{"compound": "TiIrZnGa", "space_group": "F-43m", "system": "(110) surface, 12.9 Å film", "method": "WC", "remark": "doubtful: it includes the strain energy of another functional's geometry", "surface energy γ [J m⁻²]": 1.7}
{"compound": "Eu", "space_group": "P63/mmc", "system": "(10-10) surface, 9.9 Å film", "method": "SevenNet-l3i5 (machine-learned potential)", "surface energy γ [J m⁻²]": 0.2}
{"compound": "F6 Fr1 Ru1", "space_group": "R-3m", "system": "(11-20) surface, thickness t = 4.1 Å", "method": "r2SCAN+D3(BJ)", "surface energy γ [J m⁻²]": 0.1}
{"compound": "Fe4Rh5Cu", "space_group": "P4/mmm", "system": "(101) surface, 5.8 Å film", "method": "PET-OMat-S (machine-learned potential)", "surface energy γ [J m⁻²]": 2.2}